Calculated properties

* amorphous Zn0.49Sn0.29Al0.12Ga0.1O1.4: r²SCAN+rVV10 (remark: a learned potential made the glass; this method failed its lab check; its conductivities tend to be low) thermal conductivity (Allen-Feldman, 100 K) 0.436 W/m·K, thermal conductivity (Allen-Feldman, 150 K) 0.574 W/m·K, thermal conductivity (Allen-Feldman, 200 K) 0.667 W/m·K, thermal conductivity (Allen-Feldman, 250 K) 0.732 W/m·K, thermal conductivity (Allen-Feldman, 400 K) 0.833 W/m·K, thermal conductivity (Allen-Feldman, 500 K) 0.863 W/m·K
* amorphous hafnium scandium oxynitride (Sc/(Hf+Sc) = 0.3, N/(N+O) = 0.5): r²SCAN+rVV10 (remark: a learned potential made the glass; this method failed its lab check; its conductivities tend to be low) thermal conductivity (Allen-Feldman, 600 K) 0.944 W/m·K
* amorphous Hf0.66Ta0.17Zr0.17O2.08: r²SCAN+rVV10 (remark: a learned potential made the glass; this method failed its lab check; its conductivities tend to be low) thermal conductivity (Allen-Feldman, 100 K) 0.403 W/m·K, thermal conductivity (Allen-Feldman, 150 K) 0.557 W/m·K, thermal conductivity (Allen-Feldman, 200 K) 0.674 W/m·K, thermal conductivity (Allen-Feldman, 250 K) 0.761 W/m·K, thermal conductivity (Allen-Feldman, 400 K) 0.903 W/m·K, thermal conductivity (Allen-Feldman, 500 K) 0.948 W/m·K
* amorphous silicon-carbon-nitrogen-hydrogen (47 at.% Si, 9 at.% C, 25 at.% N and 19 at.% H, mass density 2.020 g cm⁻³): r²SCAN+rVV10 (remark: a learned potential made the glass; this method failed its lab check; its conductivities tend to be low) thermal conductivity (Allen-Feldman, 100 K) 0.303 W/m·K, thermal conductivity (Allen-Feldman, 150 K) 0.438 W/m·K, thermal conductivity (Allen-Feldman, 200 K) 0.532 W/m·K, thermal conductivity (Allen-Feldman, 250 K) 0.597 W/m·K, thermal conductivity (Allen-Feldman, 400 K) 0.704 W/m·K, thermal conductivity (Allen-Feldman, 500 K) 0.739 W/m·K
* amorphous Si-C (38 at.% C, balance Si, mass density 2.555 g cm⁻³): r²SCAN+rVV10 (remark: a learned potential made the glass; this method failed its lab check; its conductivities tend to be low) thermal conductivity (Allen-Feldman, 600 K) 1.09 W/m·K
* amorphous Si70B25Zr5 oxide: r²SCAN+rVV10 (remark: a learned potential made the glass; this method failed its lab check; its conductivities tend to be low) thermal conductivity (Allen-Feldman, 100 K) 0.406 W/m·K, thermal conductivity (Allen-Feldman, 150 K) 0.550 W/m·K, thermal conductivity (Allen-Feldman, 200 K) 0.652 W/m·K, thermal conductivity (Allen-Feldman, 250 K) 0.726 W/m·K, thermal conductivity (Allen-Feldman, 400 K) 0.863 W/m·K, thermal conductivity (Allen-Feldman, 500 K) 0.916 W/m·K
* amorphous silicon yttrium oxynitride (Y/(Si+Y) = 0.05, N/(N+O) = 0.7): r²SCAN+rVV10 (remark: a learned potential made the glass; this method failed its lab check; its conductivities tend to be low) thermal conductivity (Allen-Feldman, 600 K) 1.51 W/m·K
* amorphous Ge0.43Se0.33Si0.24: r²SCAN+rVV10 (remark: a learned potential made the glass; this method failed its lab check; its conductivities tend to be low) thermal conductivity (Allen-Feldman, 100 K) 0.214 W/m·K, thermal conductivity (Allen-Feldman, 150 K) 0.235 W/m·K, thermal conductivity (Allen-Feldman, 200 K) 0.244 W/m·K, thermal conductivity (Allen-Feldman, 250 K) 0.249 W/m·K, thermal conductivity (Allen-Feldman, 400 K) 0.255 W/m·K, thermal conductivity (Allen-Feldman, 500 K) 0.256 W/m·K
* amorphous Hf0.55Ti0.45O2: r²SCAN+rVV10 (remark: a learned potential made the glass; this method failed its lab check; its conductivities tend to be low) thermal conductivity (Allen-Feldman, 600 K) 1.08 W/m·K
* amorphous Ge30Se36Te34: r²SCAN+rVV10 (remark: a learned potential made the glass; this method failed its lab check; its conductivities tend to be low) thermal conductivity (Allen-Feldman, 100 K) 0.120 W/m·K, thermal conductivity (Allen-Feldman, 150 K) 0.126 W/m·K, thermal conductivity (Allen-Feldman, 200 K) 0.129 W/m·K, thermal conductivity (Allen-Feldman, 250 K) 0.130 W/m·K, thermal conductivity (Allen-Feldman, 400 K) 0.131 W/m·K, thermal conductivity (Allen-Feldman, 500 K) 0.132 W/m·K
* amorphous Ge32Sb29Te29Se10: r²SCAN+rVV10 (remark: a learned potential made the glass; this method failed its lab check; its conductivities tend to be low) thermal conductivity (Allen-Feldman, 600 K) 0.164 W/m·K
* amorphous Hf51La37Ti12 oxide: r²SCAN+rVV10 (remark: a learned potential made the glass; this method failed its lab check; its conductivities tend to be low) thermal conductivity (Allen-Feldman, 600 K) 0.885 W/m·K
* amorphous Lu50Ta50 oxide: r²SCAN+rVV10 (remark: a learned potential made the glass; this method failed its lab check; its conductivities tend to be low) thermal conductivity (Allen-Feldman, 600 K) 0.781 W/m·K
* amorphous In0.66Al0.16Ga0.11Sn0.07O1.53: r²SCAN+rVV10 (remark: a learned potential made the glass; this method failed its lab check; its conductivities tend to be low) thermal conductivity (Allen-Feldman, 600 K) 0.829 W/m·K
* amorphous Hf0.3Zr0.25Ti0.23Al0.22O1.89: r²SCAN+rVV10 (remark: a learned potential made the glass; this method failed its lab check; its conductivities tend to be low) thermal conductivity (Allen-Feldman, 100 K) 0.418 W/m·K, thermal conductivity (Allen-Feldman, 150 K) 0.612 W/m·K, thermal conductivity (Allen-Feldman, 200 K) 0.762 W/m·K, thermal conductivity (Allen-Feldman, 250 K) 0.873 W/m·K, thermal conductivity (Allen-Feldman, 400 K) 1.06 W/m·K, thermal conductivity (Allen-Feldman, 500 K) 1.12 W/m·K
* amorphous Hf0.51Al0.34Ti0.15O1.83: r²SCAN+rVV10 (remark: a learned potential made the glass; this method failed its lab check; its conductivities tend to be low) thermal conductivity (Allen-Feldman, 100 K) 0.397 W/m·K, thermal conductivity (Allen-Feldman, 150 K) 0.584 W/m·K, thermal conductivity (Allen-Feldman, 200 K) 0.735 W/m·K, thermal conductivity (Allen-Feldman, 250 K) 0.848 W/m·K, thermal conductivity (Allen-Feldman, 400 K) 1.04 W/m·K, thermal conductivity (Allen-Feldman, 500 K) 1.10 W/m·K
* amorphous Si0.63P0.25Y0.12O2.06: r²SCAN+rVV10 (remark: a learned potential made the glass; this method failed its lab check; its conductivities tend to be low) thermal conductivity (Allen-Feldman, 600 K) 0.911 W/m·K
* amorphous yttrium silicon aluminum oxynitride (Si/(Y+Si+Al) = 0.33, Al/(Y+Si+Al) = 0.3, N/(N+O) = 0.15): r²SCAN+rVV10 (remark: a learned potential made the glass; this method failed its lab check; its conductivities tend to be low) thermal conductivity (Allen-Feldman, 100 K) 0.443 W/m·K, thermal conductivity (Allen-Feldman, 150 K) 0.619 W/m·K, thermal conductivity (Allen-Feldman, 200 K) 0.744 W/m·K, thermal conductivity (Allen-Feldman, 250 K) 0.834 W/m·K, thermal conductivity (Allen-Feldman, 400 K) 0.983 W/m·K, thermal conductivity (Allen-Feldman, 500 K) 1.03 W/m·K
* amorphous Zr0.37Al0.34Ta0.29O1.98: r²SCAN+rVV10 (remark: a learned potential made the glass; this method failed its lab check; its conductivities tend to be low) thermal conductivity (Allen-Feldman, 600 K) 1.07 W/m·K
* amorphous Si0.5La0.4B0.1O1.75: r²SCAN+rVV10 (remark: a learned potential made the glass; this method failed its lab check; its conductivities tend to be low) thermal conductivity (Allen-Feldman, 100 K) 0.352 W/m·K, thermal conductivity (Allen-Feldman, 150 K) 0.456 W/m·K, thermal conductivity (Allen-Feldman, 200 K) 0.525 W/m·K, thermal conductivity (Allen-Feldman, 250 K) 0.574 W/m·K, thermal conductivity (Allen-Feldman, 400 K) 0.660 W/m·K, thermal conductivity (Allen-Feldman, 500 K) 0.691 W/m·K
* amorphous As34Ge30Te36: r²SCAN+rVV10 (remark: a learned potential made the glass; this method failed its lab check; its conductivities tend to be low) thermal conductivity (Allen-Feldman, 600 K) 0.153 W/m·K
* amorphous Mg0.5Si0.5O1.5: r²SCAN+rVV10 (remark: a learned potential made the glass; this method failed its lab check; its conductivities tend to be low) thermal conductivity (Allen-Feldman, 600 K) 1.26 W/m·K
* amorphous Si58La16Ti15B11 oxide: r²SCAN+rVV10 (remark: a learned potential made the glass; this method failed its lab check; its conductivities tend to be low) thermal conductivity (Allen-Feldman, 600 K) 0.820 W/m·K
* amorphous hafnium silicon aluminum oxynitride (Si/(Hf+Si+Al) = 0.27, Al/(Hf+Si+Al) = 0.17, N/(N+O) = 0.06): r²SCAN+rVV10 (remark: a learned potential made the glass; this method failed its lab check; its conductivities tend to be low) thermal conductivity (Allen-Feldman, 600 K) 0.886 W/m·K
* amorphous silicon calcium oxynitride (Ca/(Si+Ca) = 0.19, N/(N+O) = 0.14): r²SCAN+rVV10 (remark: a learned potential made the glass; this method failed its lab check; its conductivities tend to be low) thermal conductivity (Allen-Feldman, 100 K) 0.416 W/m·K, thermal conductivity (Allen-Feldman, 150 K) 0.590 W/m·K, thermal conductivity (Allen-Feldman, 200 K) 0.712 W/m·K, thermal conductivity (Allen-Feldman, 250 K) 0.800 W/m·K, thermal conductivity (Allen-Feldman, 400 K) 0.956 W/m·K, thermal conductivity (Allen-Feldman, 500 K) 1.01 W/m·K
* amorphous Ta0.65La0.35O2.15: r²SCAN+rVV10 (remark: a learned potential made the glass; this method failed its lab check; its conductivities tend to be low) thermal conductivity (Allen-Feldman, 100 K) 0.350 W/m·K, thermal conductivity (Allen-Feldman, 150 K) 0.459 W/m·K, thermal conductivity (Allen-Feldman, 200 K) 0.537 W/m·K, thermal conductivity (Allen-Feldman, 250 K) 0.594 W/m·K, thermal conductivity (Allen-Feldman, 400 K) 0.689 W/m·K, thermal conductivity (Allen-Feldman, 500 K) 0.719 W/m·K
* amorphous Se0.68Ge0.17Te0.15: r²SCAN+rVV10 (remark: a learned potential made the glass; this method failed its lab check; its conductivities tend to be low) thermal conductivity (Allen-Feldman, 100 K) 0.116 W/m·K, thermal conductivity (Allen-Feldman, 150 K) 0.121 W/m·K, thermal conductivity (Allen-Feldman, 200 K) 0.124 W/m·K, thermal conductivity (Allen-Feldman, 250 K) 0.125 W/m·K, thermal conductivity (Allen-Feldman, 400 K) 0.126 W/m·K, thermal conductivity (Allen-Feldman, 500 K) 0.127 W/m·K
* amorphous Si0.89Sr0.11O1.89: r²SCAN+rVV10 (remark: a learned potential made the glass; this method failed its lab check; its conductivities tend to be low) thermal conductivity (Allen-Feldman, 100 K) 0.430 W/m·K, thermal conductivity (Allen-Feldman, 150 K) 0.589 W/m·K, thermal conductivity (Allen-Feldman, 200 K) 0.700 W/m·K, thermal conductivity (Allen-Feldman, 250 K) 0.780 W/m·K, thermal conductivity (Allen-Feldman, 400 K) 0.925 W/m·K, thermal conductivity (Allen-Feldman, 500 K) 0.979 W/m·K
* amorphous Ta0.75Ti0.25O2.38: r²SCAN+rVV10 (remark: a learned potential made the glass; this method failed its lab check; its conductivities tend to be low) thermal conductivity (Allen-Feldman, 100 K) 0.386 W/m·K, thermal conductivity (Allen-Feldman, 150 K) 0.528 W/m·K, thermal conductivity (Allen-Feldman, 200 K) 0.630 W/m·K, thermal conductivity (Allen-Feldman, 250 K) 0.706 W/m·K, thermal conductivity (Allen-Feldman, 400 K) 0.835 W/m·K, thermal conductivity (Allen-Feldman, 500 K) 0.878 W/m·K
* amorphous Se0.92As0.08: r²SCAN+rVV10 (remark: a learned potential made the glass; this method failed its lab check; its conductivities tend to be low) thermal conductivity (Allen-Feldman, 100 K) 0.120 W/m·K, thermal conductivity (Allen-Feldman, 150 K) 0.125 W/m·K, thermal conductivity (Allen-Feldman, 200 K) 0.127 W/m·K, thermal conductivity (Allen-Feldman, 250 K) 0.128 W/m·K, thermal conductivity (Allen-Feldman, 400 K) 0.130 W/m·K, thermal conductivity (Allen-Feldman, 500 K) 0.130 W/m·K
* amorphous hafnium lutetium silicon oxynitride (Lu/(Hf+Lu+Si) = 0.39, Si/(Hf+Lu+Si) = 0.11, N/(N+O) = 0.47): r²SCAN+rVV10 (remark: a learned potential made the glass; this method failed its lab check; its conductivities tend to be low) thermal conductivity (Allen-Feldman, 100 K) 0.363 W/m·K, thermal conductivity (Allen-Feldman, 150 K) 0.480 W/m·K, thermal conductivity (Allen-Feldman, 200 K) 0.571 W/m·K, thermal conductivity (Allen-Feldman, 250 K) 0.638 W/m·K, thermal conductivity (Allen-Feldman, 400 K) 0.750 W/m·K, thermal conductivity (Allen-Feldman, 500 K) 0.785 W/m·K
* amorphous Ge15Se45Te40: r²SCAN+rVV10 (remark: a learned potential made the glass; this method failed its lab check; its conductivities tend to be low) thermal conductivity (Allen-Feldman, 600 K) 0.129 W/m·K